Relaxed structures from a DFT study of randomly placed Ag atoms on Ta sites in Ta (Im-3m); 6.0 per 100 lattice sites

They can include metastable forms, forms that only their symmetry keeps from distorting, and reference structures, such as a clean host or a free molecule. Many lattices were held, and may come from another functional. Learned potentials proposed many of the starting structures, and made any amorphous part.

A periodic cell (12 Ag and 188 Ta atoms), relaxed in PBEsol with the lattice free:
200
Lattice="-3.2571 -6.535 -13.0823 3.2692 -13.0779 6.5419 -14.7055 -1.6288 4.9154" pbc="T T T"
Ta -4.889 -8.174 -11.447
Ta -6.57 -9.772 -9.763
Ta -3.223 -9.77 -9.793
Ta -6.486 -6.574 -9.775
Ta -3.276 -6.531 -9.806
Ta -1.582 -14.686 -8.152
Ta -4.905 -11.464 -8.159
Ta -1.638 -11.454 -8.189
Ta -8.147 -11.442 -8.164
Ta -14.703 -8.162 -8.178
Ta -11.433 -8.17 -8.16
Ta -8.161 -8.155 -8.167
Ta -4.886 -8.193 -8.164
Ta -4.89 -4.904 -8.175
Ta -6.509 -16.348 -6.55
Ta -13.101 -6.561 -6.561
Ta -9.769 -6.552 -6.585
Ta -3.235 -16.319 -6.539
Ta -13.026 -13.085 -6.508
Ta -6.51 -13.054 -6.506
Ta -3.258 -13.095 -6.543
Ta -9.85 -13.048 -6.512
Ta -16.357 -9.787 -6.498
Ta -13.018 -9.761 -6.498
Ta -9.807 -9.814 -6.546
Ta -6.539 -9.817 -6.544
Ta -3.256 -9.809 -6.549
Ta -6.545 -6.516 -6.542
Ta -3.259 -6.527 -6.538
Ta -8.171 -17.978 -4.925
Ag -4.887 -18.003 -4.889
Ta -1.621 -17.96 -4.903
Ta -14.719 -14.718 -4.909
Ta -11.427 -14.726 -4.911
Ta -8.154 -14.723 -4.909
Ta -4.896 -14.715 -4.907
Ta -1.624 -14.713 -4.917
Ta -8.161 -11.451 -4.9
Ta -1.631 -11.452 -4.886
Ta -14.709 -11.441 -4.898
Ta -11.443 -11.445 -4.893
Ta -4.9 -11.416 -4.891
Ta -14.69 -8.168 -4.896
Ta -11.413 -8.163 -4.865
Ta -8.176 -8.169 -4.868
Ta -4.909 -8.179 -4.903
Ta -1.635 -8.169 -4.905
Ta -8.173 -4.903 -4.867
Ta -4.884 -4.887 -4.913
Ta -1.631 -4.895 -4.93
Ta -9.783 -19.616 -3.26
Ta -13.08 -16.36 -3.268
Ta 0.023 -16.379 -3.303
Ta -9.784 -16.346 -3.268
Ta -13.078 -13.08 -3.286
Ta -9.792 -13.08 -3.281
Ta -6.512 -13.102 -3.28
Ta -3.288 -13.04 -3.294
Ta 0.023 -13.043 -3.293
Ta -16.322 -9.796 -3.263
Ta -13.056 -9.801 -3.271
Ta -9.798 -9.803 -3.253
Ta -3.262 -9.793 -3.266
Ta -3.299 -6.57 -3.316
Ta -16.324 -6.514 -3.274
Ta -6.532 -6.52 -3.255
Ta -6.525 -3.259 -3.272
Ta -3.298 -3.235 -3.337
Ta -6.549 -19.635 -3.224
Ta -6.547 -16.322 -3.231
Ta -3.241 -16.342 -3.245
Ta -6.538 -9.811 -3.244
Ta -9.768 -6.564 -3.229
Ta -13.075 -6.546 -3.228
Ta -11.464 -11.482 -1.65
Ta -8.125 -11.482 -1.665
Ta -8.14 -4.852 -1.656
Ag -1.635 -4.901 -1.728
Ta -14.72 -17.983 -1.628
Ta -11.422 -17.97 -1.631
Ta -8.153 -17.977 -1.643
Ta -4.888 -17.971 -1.62
Ta -14.692 -14.705 -1.61
Ta -11.441 -14.708 -1.639
Ta -8.178 -14.71 -1.614
Ta -4.877 -14.701 -1.63
Ag -1.614 -14.698 -1.621
Ta -14.69 -11.437 -1.608
Ta -4.886 -11.437 -1.626
Ta -1.654 -11.418 -1.636
Ta -14.679 -8.164 -1.61
Ta -11.436 -8.152 -1.647
Ta -8.129 -8.168 -1.63
Ta -4.905 -8.16 -1.641
Ta -1.628 -8.157 -1.622
Ta -14.694 -4.888 -1.619
Ta -4.895 -4.901 -1.629
Ta -11.461 -4.839 -1.649
Ta -1.63 -1.642 -1.65
Ta -13.038 -19.629 0.018
Ta -3.299 -16.381 0.039
Ta 0.035 -16.371 0.04
Ta -13.06 -16.35 0.028
Ta -9.827 -16.329 -0.02
Ta -6.49 -16.31 -0.039
Ta -13.059 -13.066 0.011
Ta -9.786 -13.112 -0.007
Ta -6.527 -13.081 0.007
Ta -3.288 -13.052 0.025
Ag 0.011 -13.085 -0.004
Ag -9.797 -9.873 0.009
Ta -13.038 -9.808 0.004
Ta -6.538 -9.801 0.02
Ta -3.233 -9.786 0.017
Ta 0.002 -9.765 -0.008
Ta -13.048 -6.535 0.006
Ag -9.797 -6.457 0.008
Ta -6.504 -6.518 0.016
Ta -3.277 -6.545 -0.004
Ta 0.015 -6.508 0.004
Ta -9.803 -3.253 0.011
Ta -6.491 -3.263 0.01
Ta -3.279 -3.236 -0.003
Ta -0.012 -3.246 0.001
Ta -0.012 -0.031 -0.004
Ta -11.433 -17.984 1.638
Ag -8.162 -17.971 1.646
Ta -8.159 -14.684 1.646
Ta -4.879 -14.704 1.636
Ta -1.655 -14.707 1.649
Ta -14.689 -11.437 1.642
Ta -4.888 -11.416 1.648
Ta -1.683 -11.44 1.626
Ta -14.649 -8.204 1.588
Ta -4.91 -8.158 1.632
Ta -1.665 -8.145 1.615
Ta -14.645 -4.868 1.618
Ta -4.892 -4.924 1.641
Ta -8.153 -1.63 1.629
Ta -4.888 -1.643 1.643
Ta -11.447 -14.706 1.653
Ta 1.663 -14.727 1.653
Ta -11.448 -11.463 1.685
Ta -8.153 -11.484 1.674
Ta -8.137 -8.167 1.658
Ta -11.456 -8.146 1.667
Ag -1.637 -4.886 1.714
Ta -11.47 -4.849 1.661
Ta -8.161 -4.848 1.659
Ta -13.055 -16.382 3.242
Ta -6.573 -9.829 3.229
Ta -13.083 -6.541 3.246
Ta -6.576 -6.492 3.241
Ta -9.842 -16.287 3.305
Ta -6.497 -16.314 3.296
Ta -13.058 -13.053 3.285
Ta -9.801 -13.083 3.269
Ta -6.522 -13.074 3.285
Ta -3.248 -13.05 3.274
Ta 0.007 -13.088 3.282
Ta -13.073 -9.791 3.284
Ta -9.801 -9.793 3.285
Ta -3.256 -9.807 3.265
Ag 0.005 -9.793 3.269
Ta -9.759 -6.56 3.257
Ta -3.276 -6.563 3.284
Ta 0.01 -6.571 3.313
Ta -6.519 -3.258 3.281
Ta -13.106 -3.224 3.254
Ta -9.763 -3.25 3.263
Ta -11.456 -14.739 4.879
Ta -8.126 -14.748 4.889
Ta -4.892 -14.72 4.918
Ta -1.613 -14.69 4.904
Ta -1.657 -11.451 4.913
Ta 1.644 -11.455 4.908
Ta -11.461 -11.438 4.893
Ta -8.143 -11.409 4.877
Ta -4.891 -11.441 4.921
Ta -11.469 -8.167 4.886
Ta -8.197 -8.174 4.886
Ag -4.955 -8.181 4.917
Ta -1.639 -8.153 4.938
Ag -11.438 -4.899 4.911
Ta -8.16 -4.903 4.9
Ta -9.793 -16.336 6.54
Ta -13.055 -13.08 6.531
Ag -9.782 -13.088 6.538
Ta -3.284 -13.105 6.518
Ta 0.036 -13.113 6.534
Ta -6.505 -13.041 6.549
Ta -13.051 -9.787 6.522
Ta -9.814 -9.79 6.547
Ta -6.585 -9.853 6.573
Ta -13.107 -6.569 6.576
Ta -8.137 -14.753 8.223
Ta -11.476 -14.707 8.187
Ta -11.431 -11.415 8.204
Ta -8.156 -11.434 8.21
Ta -9.81 -13.086 9.834

A periodic cell (12 Ag and 188 Ta atoms), relaxed in PBEsol with the lattice free:
200
Lattice="0.0036 -6.5222 -13.096 -13.0746 -6.5225 3.2776 -6.5435 13.0589 -6.5533" pbc="T T T"
Ta -6.568 6.519 -19.627
Ta -8.175 4.9 -18.031
Ta -9.833 0.028 -16.373
Ta -13.116 3.247 -16.356
Ta -6.556 3.278 -16.393
Ta -6.544 6.543 -16.373
Ta -16.313 -0.029 -16.341
Ag -13.072 -0.003 -16.287
Ta -9.817 3.256 -16.35
Ta -17.962 -1.619 -14.759
Ta -17.98 1.63 -14.761
Ta -8.192 4.908 -14.762
Ta -14.739 -1.672 -14.682
Ta -11.405 -1.667 -14.689
Ta -8.188 -1.652 -14.736
Ta -4.923 -1.623 -14.71
Ta -8.178 1.632 -14.743
Ta -14.754 1.658 -14.701
Ta -11.418 1.674 -14.706
Ta -4.913 1.658 -14.748
Ta -11.453 4.909 -14.743
Ta -4.912 4.914 -14.748
Ta -13.091 -6.501 -13.069
Ta -9.763 -6.509 -13.088
Ag -6.526 -6.503 -13.07
Ta -16.365 -3.268 -13.089
Ta -13.08 -3.263 -13.09
Ta -9.781 -3.296 -13.092
Ta -3.24 -3.231 -13.051
Ta -16.352 0.014 -13.102
Ta -13.072 0.013 -13.08
Ta -9.812 0.009 -13.099
Ta -6.54 0.01 -13.108
Ta -3.282 -0.004 -13.106
Ta -16.364 3.282 -13.108
Ta -13.075 3.268 -13.116
Ta -9.807 3.295 -13.103
Ta -6.54 3.282 -13.085
Ta -9.791 6.549 -13.106
Ta -6.553 6.498 -13.127
Ta -6.539 -3.225 -13.038
Ta -14.707 -8.164 -11.466
Ta -8.16 -8.212 -11.475
Ta -11.424 -8.147 -11.494
Ag -4.892 -8.149 -11.463
Ta -11.42 -4.891 -11.481
Ta -1.634 -4.889 -11.47
Ta -14.702 -1.623 -11.47
Ta -11.447 -1.625 -11.463
Ta -4.901 -1.631 -11.47
Ta -17.98 1.644 -11.457
Ta -14.72 1.641 -11.467
Ta -11.447 1.64 -11.47
Ta -8.18 1.642 -11.47
Ta -14.702 4.922 -11.471
Ta -8.165 4.922 -11.456
Ta -4.906 4.903 -11.457
Ta -8.156 8.168 -11.504
Ta -14.724 -4.892 -11.445
Ta -8.184 -4.85 -11.422
Ta -4.866 -4.875 -11.433
Ta -8.178 -1.618 -11.442
Ta -4.911 1.633 -11.445
Ta -11.439 4.921 -11.435
Ta -9.782 -6.548 -9.856
Ta -16.317 3.293 -9.887
Ta -13.117 -9.758 -9.82
Ta -9.782 -9.787 -9.822
Ta -13.058 -6.537 -9.845
Ta -6.547 -6.475 -9.807
Ta -3.242 -6.477 -9.808
Ta -13.069 -3.257 -9.817
Ta -6.536 -3.276 -9.831
Ta -3.253 -3.26 -9.831
Ta -16.358 -3.235 -9.805
Ta -9.821 -3.245 -9.807
Ta -16.324 -0.021 -9.839
Ta -13.085 0.013 -9.798
Ta -9.805 0.016 -9.831
Ta -6.533 0.016 -9.809
Ta -3.272 0.018 -9.813
Ta -13.083 3.275 -9.821
Ta -9.801 3.251 -9.828
Ta -6.569 3.256 -9.841
Ta -13.068 6.543 -9.841
Ta -9.793 6.537 -9.828
Ta -6.593 6.549 -9.832
Ta -6.537 9.817 -9.777
Ta -11.434 -8.167 -8.2
Ta -8.158 -8.159 -8.215
Ta -14.706 -8.135 -8.169
Ta -14.696 -4.888 -8.192
Ta -11.437 -4.896 -8.193
Ta -8.186 -4.887 -8.19
Ta -4.89 -4.889 -8.18
Ta -1.607 -4.877 -8.165
Ta -14.725 -1.612 -8.173
Ta -11.438 -1.617 -8.183
Ta -8.16 -1.622 -8.169
Ta -4.898 -1.633 -8.161
Ta -1.642 -1.618 -8.171
Ta -11.436 1.645 -8.171
Ta -8.172 1.643 -8.158
Ta -4.906 1.62 -8.187
Ag -17.97 1.662 -8.196
Ta -14.694 1.655 -8.19
Ta -17.936 4.898 -8.202
Ta -14.765 4.86 -8.234
Ta -11.415 4.877 -8.243
Ta -8.208 4.904 -8.178
Ag -4.917 4.891 -8.172
Ta -8.139 8.13 -8.184
Ta -11.443 8.177 -8.205
Ta -4.919 8.167 -8.198
Ta -13.057 -9.786 -6.553
Ta -13.073 -6.522 -6.562
Ta -9.802 -6.523 -6.557
Ta -6.535 -6.534 -6.575
Ta -16.327 -3.26 -6.566
Ta -13.098 3.295 -6.558
Ta -16.331 6.526 -6.571
Ag -13.098 6.511 -6.643
Ta -9.822 6.54 -6.56
Ta -9.818 9.758 -6.583
Ta -6.548 9.795 -6.588
Ta -13.088 -3.26 -6.541
Ta -9.806 -3.255 -6.537
Ta -6.51 -3.261 -6.549
Ta -3.255 -3.271 -6.549
Ta -16.284 0.012 -6.541
Ta -13.088 0 -6.53
Ta -9.828 -0.005 -6.543
Ta -6.54 0.017 -6.532
Ta -3.262 0.007 -6.514
Ta -6.562 3.238 -6.496
Ta -3.267 3.247 -6.505
Ta -16.329 3.306 -6.528
Ta -9.813 3.271 -6.546
Ta -6.553 6.555 -6.519
Ta -1.573 -1.626 -4.965
Ta -11.436 -8.145 -4.903
Ta -14.726 -4.887 -4.902
Ta -11.444 -4.877 -4.897
Ta -8.142 -4.896 -4.914
Ta -4.936 -4.927 -4.929
Ta -8.143 -1.676 -4.936
Ta -14.688 -1.627 -4.889
Ta -11.469 -1.645 -4.939
Ta -4.917 -1.595 -4.914
Ta -8.171 1.633 -4.879
Ta -4.91 1.605 -4.886
Ta -14.723 1.67 -4.923
Ta -11.495 1.695 -4.946
Ta -1.648 1.651 -4.909
Ta -17.945 4.92 -4.902
Ta -14.747 4.921 -4.899
Ta -11.438 4.865 -4.904
Ta -8.215 4.905 -4.915
Ta -4.939 4.879 -4.876
Ta -11.421 8.147 -4.939
Ta -14.667 8.179 -4.914
Ta -8.233 8.168 -4.922
Ta -4.92 8.156 -4.908
Ta -13.09 -9.736 -3.279
Ta -13.039 -6.489 -3.267
Ta -9.813 -6.522 -3.25
Ta -13.12 -3.283 -3.285
Ta -9.81 -3.27 -3.318
Ag -3.252 -3.255 -3.296
Ta -6.536 -3.241 -3.257
Ta -6.539 -0.056 -3.269
Ta -13.116 0.025 -3.311
Ag -9.827 0.004 -3.287
Ta -3.231 -0.028 -3.281
Ta -16.349 3.256 -3.275
Ta -13.072 3.256 -3.272
Ta -9.835 3.276 -3.261
Ta -6.587 3.277 -3.295
Ta -3.248 3.287 -3.294
Ta -6.543 6.521 -3.285
Ta -3.279 6.507 -3.283
Ta -16.33 0.033 -3.249
Ta -8.216 -4.847 -1.685
Ta -8.139 -1.671 -1.67
Ta -14.727 -1.613 -1.656
Ta -11.4 -4.848 -1.644
Ag -11.452 -1.629 -1.643
Ta -4.918 -1.616 -1.617
Ta -1.667 -1.623 -1.568
Ta -14.693 1.636 -1.631
Ta -11.456 1.647 -1.618
Ag -4.897 1.641 -1.634
Ta -1.653 1.646 -1.615
Ta -8.155 1.674 -1.616
Ag -13.063 -6.512 0.009
Ta -6.541 -3.295 -0.035
Ta -13.134 -3.243 0.012
Ta -9.715 -3.249 -0.021
Ta -3.195 0.008 -0.02
Ag -11.434 -4.895 1.639

A periodic cell (12 Ag and 188 Ta atoms), relaxed in PBEsol with the lattice free:
200
Lattice="-0.0061 -6.5549 13.0999 -0.0141 -13.0829 -6.5364 16.3145 0.0172 0.0009" pbc="T T T"
Ta -0.009 -13.059 -6.525
Ta 9.776 -13.058 -6.501
Ta 1.606 -11.429 -4.9
Ag 4.877 -11.433 -4.894
Ta 8.132 -11.446 -4.9
Ta 11.423 -11.422 -4.909
Ta 14.668 -11.445 -4.898
Ta -0.004 -13.089 -3.266
Ta 9.75 -13.07 -3.283
Ta 13.038 -13.058 -3.255
Ta 6.539 -9.772 -3.258
Ta 9.775 -9.807 -3.293
Ag 16.303 -6.525 -3.26
Ta 3.234 -13.087 -3.238
Ta 6.531 -13.091 -3.24
Ta 0.017 -9.839 -3.206
Ta 3.2 -9.774 -3.245
Ta 13.019 -9.831 -3.19
Ta 13.049 -6.546 -3.246
Ta 11.382 -14.73 -1.661
Ta 8.122 -4.947 -1.672
Ta 11.436 -4.901 -1.667
Ta 1.629 -14.749 -1.637
Ta 4.883 -14.721 -1.625
Ta 8.139 -14.727 -1.625
Ta 14.669 -14.714 -1.635
Ta 1.625 -11.451 -1.629
Ta 11.395 -11.46 -1.622
Ta 4.882 -11.435 -1.598
Ta 8.14 -11.426 -1.603
Ta 14.667 -11.435 -1.643
Ta 1.624 -8.179 -1.6
Ta 4.87 -8.181 -1.621
Ta 8.16 -8.154 -1.621
Ta 11.413 -8.166 -1.615
Ta 14.638 -8.187 -1.605
Ta 1.663 -4.868 -1.61
Ta 4.89 -4.909 -1.633
Ta 14.64 -4.849 -1.603
Ta 13.019 -6.483 -0.054
Ta 6.511 -16.354 0.025
Ta 9.758 -16.362 0.044
Ta 13.039 -16.346 0.028
Ta 16.294 -16.326 0.029
Ta 0.027 -13.132 -0.042
Ta 3.234 -13.082 0.007
Ta 6.505 -13.078 0.017
Ta 9.79 -13.083 0.012
Ta 12.997 -13.136 -0.028
Ta -0.011 -9.804 -0.047
Ta 3.237 -9.815 0.025
Ta 6.519 -9.825 -0.016
Ta 9.8 -9.816 0.025
Ta 13.015 -9.809 -0.014
Ta 9.789 -6.552 0.004
Ta 0.004 -6.496 -0.016
Ta 3.233 -6.535 -0.021
Ta 6.513 -6.543 0.007
Ta 0.005 -3.269 -0.014
Ta 3.267 -3.262 0.016
Ta 6.529 -3.256 -0.009
Ag 9.774 -3.285 0.018
Ta 13.039 -3.255 0.013
Ta 6.535 -0.058 -0.003
Ta 11.415 -14.711 1.633
Ta 14.664 -14.718 1.641
Ta 4.857 -11.466 1.648
Ta 8.173 -11.474 1.623
Ag 14.683 -11.507 1.57
Ta 1.596 -11.443 1.649
Ta 11.442 -11.447 1.644
Ta 1.598 -8.196 1.586
Ta 4.899 -8.185 1.583
Ta 8.156 -8.154 1.62
Ta 11.417 -8.163 1.628
Ag 14.661 -8.08 1.615
Ta 1.594 -4.89 1.6
Ta 4.927 -4.906 1.607
Ta 14.677 -4.875 1.635
Ta 4.9 -1.669 1.645
Ta 1.638 -1.632 1.638
Ta 14.671 -1.612 1.636
Ta 1.612 -14.72 1.66
Ta 4.872 -14.701 1.654
Ta 8.136 -14.71 1.665
Ta 8.11 -4.965 1.687
Ta 11.455 -4.942 1.672
Ta 8.126 -1.599 1.654
Ta 11.448 -1.606 1.672
Ta 9.766 -16.352 3.223
Ta 0.001 -9.786 3.239
Ta 3.264 -16.36 3.308
Ta 6.485 -16.347 3.271
Ta 13.043 -16.344 3.286
Ta 16.272 -16.313 3.307
Ta -0.012 -13.124 3.301
Ta 3.223 -13.086 3.294
Ta 6.528 -13.102 3.296
Ta 9.776 -13.057 3.262
Ta 13.041 -13.07 3.283
Ta 3.193 -9.822 3.269
Ag 6.532 -9.828 3.289
Ta 9.854 -9.836 3.286
Ta 13.039 -9.81 3.267
Ta 6.508 -6.56 3.284
Ta 9.805 -6.56 3.275
Ta -0.001 -6.525 3.316
Ag 3.24 -6.542 3.269
Ta 13.024 -6.526 3.318
Ta 0.005 -3.3 3.268
Ta 3.265 -3.261 3.268
Ta 6.517 -3.265 3.268
Ta 9.774 -3.273 3.281
Ta 13.049 -3.279 3.268
Ta 1.6 -17.993 4.925
Ta 4.881 -17.985 4.932
Ag 8.135 -17.992 4.913
Ta 11.386 -17.992 4.926
Ta 14.666 -17.971 4.948
Ta 1.611 -14.711 4.939
Ta 4.868 -14.712 4.924
Ta 8.152 -14.694 4.909
Ag 11.388 -14.718 4.921
Ta 14.661 -14.665 4.948
Ta 4.859 -11.475 4.94
Ta 8.191 -11.481 4.944
Ta 1.598 -11.445 4.917
Ta 11.443 -11.446 4.917
Ag 14.699 -11.426 4.919
Ta 1.603 -8.207 4.908
Ta 8.186 -8.171 4.939
Ta 11.427 -8.168 4.904
Ta 14.687 -8.192 4.907
Ta 4.913 -4.903 4.933
Ta 8.139 -4.93 4.873
Ta 11.413 -4.905 4.918
Ta 14.689 -4.888 4.91
Ta 4.879 -8.194 4.968
Ta 1.599 -4.882 4.952
Ta 0.017 -16.372 6.547
Ta 3.236 -16.343 6.527
Ta 6.529 -13.1 6.545
Ta 3.231 -9.81 6.527
Ta 9.822 -9.83 6.525
Ta 13.033 -9.794 6.546
Ta 6.524 -6.553 6.548
Ta 13.049 -6.572 6.545
Ta 16.304 -6.563 6.537
Ta 13.01 -19.584 6.572
Ta 13.032 -16.364 6.564
Ta 6.516 -16.295 6.555
Ta 9.762 -16.348 6.609
Ta -0.005 -13.1 6.593
Ta 3.201 -13.089 6.568
Ta 9.804 -13.069 6.592
Ta 13.033 -13.047 6.584
Ta 0.01 -9.801 6.553
Ta 6.529 -9.832 6.562
Ta 3.252 -6.545 6.572
Ta 9.79 -6.547 6.56
Ta 3.267 -3.289 6.551
Ta 1.639 -14.765 8.178
Ag 14.674 -14.771 8.233
Ta 4.877 -14.694 8.204
Ta 8.139 -14.729 8.183
Ta 11.429 -14.71 8.224
Ta 11.445 -11.458 8.209
Ta 1.612 -11.422 8.163
Ta 4.885 -11.44 8.174
Ta 8.145 -11.44 8.186
Ta 1.62 -8.192 8.195
Ta 4.881 -8.2 8.16
Ta 8.154 -8.185 8.188
Ta 11.428 -8.192 8.203
Ta 14.683 -8.164 8.227
Ta 1.619 -4.917 8.186
Ta 4.898 -4.916 8.176
Ta 8.148 -4.917 8.168
Ta 11.417 -4.902 8.199
Ta 14.676 -4.899 8.202
Ag 14.676 -11.381 8.267
Ta 3.256 -13.103 9.792
Ta 6.523 -13.103 9.816
Ta 9.793 -13.088 9.814
Ta 3.238 -9.83 9.823
Ta 6.516 -9.811 9.839
Ta 9.788 -9.806 9.812
Ta 6.483 -6.561 9.798
Ta 9.802 -6.55 9.804
Ta 13.034 -6.518 9.833
Ta 16.302 -6.522 9.833
Ta 0.028 -9.778 9.874
Ta 13.005 -9.763 9.901
Ta 3.278 -6.533 9.858
Ta 8.132 -8.187 11.421
Ta 1.63 -8.184 11.476
Ta 4.904 -8.185 11.461
Ta 14.661 -8.166 11.48
Ta 11.403 -8.135 11.468
Ta 3.255 -6.58 13.07
